Simulation summary

## rhombohedral ZrCrCN (#160)
PET-OMat-S (machine-learned potential) results
remark: not the ground state
Voigt–Reuss–Hill shear modulus: 134.0 GPa
Young's modulus E in the Hill approximation: 337.2 GPa
C11: 427.4 GPa
C12: 150.3 GPa
C13: 143.0 GPa
C33: 367.9 GPa

## orthorhombic MnMg₂CaSe₄ (#69), neutral Ca vacancy, 32-atom cell
DFT (LDA) results
net magnetic moment of the simulation cell (spin only): 0.000 μB
largest on-site spin moment: 4.543 μB

## tetragonal NiTa (#129)
DFT-PBEsol results
compression modulus: 230 GPa

## YAu3Ga2 (C2/m), (100) surface, 7.6 Å film
DFT-HSE06 results
remark: doubtful: it includes the strain energy of another functional's geometry
surface formation energy: 1.09 J/m^2

## trigonal Os₆WCr (#164)
DFT-r2SCAN results
mean atomic volume: 14.0 A^3/atom

## tetragonal Zn₅CuNi₂ (#139), Li dopant on a Cu site, 1 in 4
DFT-PBEsol results
substitution energy E_sub: -0.12 eV

## Hg3STe2 (Cmc21), (100) surface, 6.7 Å film
DFT-HSE06 results
computed electronic band gap: 1.87 eV

## monoclinic Ag₂La₄As₄SO (#8)
DFT-HSE06 results
mean atomic volume: 24.3 A^3/atom

## KScS2 (R-3m), As substituting for S, 1 in 14
DFT-PBEsol results
remark: doubtful: the moment doesn't fit the electron count, so bands are partly filled on this k-mesh
computed largest eigenvalue gap in the neighborhood of the Fermi level: 1.214 eV
computed occupied-unoccupied gap: 0.000 eV

## tetragonal Ag₄TiSc (#123)
DFT (LDA) results
computed electronic band gap: 0.00 eV

## tetragonal Zn₅TiZr₄ (#123)
DFT-PBEsol results
heat of formation: -0.28 eV atom⁻¹

## cubic NiRuSc₂ (#225), (110)-oriented surface, 8.9 Å film
rev-vdW-DF2 results
DOS within ~0.2 eV of EF: 0.704 states/eV per atom

## In2Te5(II) (C2/c), sheet, 1 layer
vdW-DF-cx results
IP: 5.12 eV

## monoclinic Pt₂MgSi₂ (#12), (010)-oriented surface, 3.4 Å film
DFT-HSE06 results
DOS within ~0.2 eV of EF: 0.456 states/eV per atom

## orthorhombic Al₄CuPdCa₂ (#38), neutral Ca vacancy (next to 10 Al and 3 Pd), 32-atom cell
DFT-r2SCAN results
DOS within ~0.4 eV of EF: 0.381 states/eV per atom

## cubic AlFeMnNb (#216), (110)-oriented surface, 6.2 Å film
DFT-PBEsol results
workfunction: 4.73 eV

## monoclinic Ti₄C₂O (#12)
DFT-PBEsol results
DOS within ~0.2 eV of EF: 0.384 states/eV per atom

## monoclinic SnTiHf₂S₈ (#12), two-dimensional structure, 1 layer
optB88-vdW results
heat of formation: -1.32 eV atom⁻¹

## monoclinic CuNaRbAs (#11)
DD-r2SCANH results
computed largest eigenvalue gap in the neighborhood of the Fermi level: 1.875 eV
computed occupied-unoccupied gap: 1.875 eV

## rhombohedral CuNiF₆ (#148), (11-20)-oriented surface, 9.7 Å film
r2SCAN+rVV10 results
remark: doubtful: the run may have ended in a false, metastable or unconverged electronic or spin state
E_vac − E_CBM: 8.98 eV

## Zr3IrN (Cmcm), neutral Zr vacancy (14-fold site), 30-atom cell
DFT-r2SCAN results
maximum atomic displacement in the host lattice: 0.157 Å

## orthorhombic Cu₆Ni₂Ru₅Co (#38)
DFT-PBEsol results
heat of formation: 0.17 eV atom⁻¹

## tetragonal GaMn₄Hf₅ (#123), (110)-oriented surface, 4.5 Å film
DFT-PBEsol results
surface formation energy: 2.09 J/m^2

## monoclinic Al₈Mo₂Nb (#12), (100)-oriented surface, 13.6 Å film
DFT-HSE06 results
computed electronic band gap: 0.00 eV

## MoTaSe₄, two-dimensional structure
DFT (LDA) results
E_vac − E_CBM: 5.43 eV

## rhombohedral Ti₃La₄O₁₂ (#148), Ba dopant on a La site (6-fold site), 1 in 12
DFT (LDA) results
remark: doubtful: it includes the strain energy of another functional's geometry
substitution energy E_sub: 4.00 eV

## tetragonal Sn₈Nb₃Ta (#89)
DFT-HSE06 results
DOS within ~0.4 eV of EF: 0.455 states/eV per atom
maximum zone-centre phonon frequency ω_max of the modelled cell: 236.6 1/cm
enthalpy of mixing ΔH_mix from the I4/mcm end members TaSn₂ and NbSn₂: -1.314 meV/atom

## trigonal Pt₄TiS₁₀ (#164)
r2SCAN+D3(BJ) results
lattice constant a: 3.524 Å
c lattice constant: 26.33 Å

## monoclinic Ga₅PAs₃Sb (#8)
PET-OMAD-S+D3(BJ) (machine-learned potential) results
ΘD (elastic): 308.9 K

## orthorhombic Bi₂HfSb (#36)
DFT-r2SCAN results
compression modulus: 70 GPa

## orthorhombic InAu₂Mg₃ (#26), (110)-oriented surface, 4.0 Å film
DFT-r2SCAN results
workfunction: 3.77 eV

## monoclinic MnGeSe₄ (#10)
DFT-HSE06 results
remark: doubtful: it includes the strain energy of another functional's geometry
heat of formation: -0.31 eV atom⁻¹